Computed values

compound; symmetry; case; lab value; method; theoretical energy gap [eV]
GaInP₂; Pmc2₁; -; Ga0.5In0.5P (alloy, F-43m): band gap 1.9 eV (298 K, direct, random alloy (disordered Ga/In)); HSE; 1.85
Zn₂AgTi; P4/mmm; -; -; SOGGA; 0.00
ZrBaP₂; C2/m; -; -; vdW-DF3-opt1; 0.00
Al5P4Sb; Cm; (010) surface, 4.0 Å film; -; HSE; 2.73
Ga₂ZnBa₈; C2/m; -; -; r²SCAN; 0.00
Al₃Fe₄Si; P4/mmm; -; -; PBEsol+SOC; 0.00
Sr₃SeS₂; P3̄m1; -; -; DD-PBE0; 3.55
BiCdKCl₆(112̄0) slab; P312; slab thickness = 3.5 Å; -; HSE; 3.96
Rh₅La₂B₄; Fmmm; -; -; HISS+SOC; 0.00
BiGa₂In₆; C2/m; -; -; HISS; 0.00
hafnium digermanide; P6₂22; -; HfGe2 (Cmcm): band gap 0 eV (a metal, no gap); HSE; 0.00
Ga₂CuAuO₄(112̄0) slab; P6̄m2; slab thickness = 7.5 Å; -; HISS+SOC; 1.80